Calculated properties

## NH₂- and NH-covered beta-phase Si₃N₄(0001) (6.0 and 6.0 per nm², respectively), intact adsorbed EtCOOH, surface coverage 0.67 nm⁻²
r2SCAN on r2SCAN+rVV10 geometries results
ΔE_vac relative to the adsorbate-free surface: 0.40 eV

## fluorinated wurtzite ZnO(10-10) slab, 11.9 F per nm², intact adsorbed pyridine, surface coverage 0.75 nm⁻²
r2SCAN on r2SCAN+rVV10 geometries results
remark: the surface is metastable, as it has a lower form; a bond of the surface opens
ΔE_vac relative to the adsorbate-free surface: -1.42 eV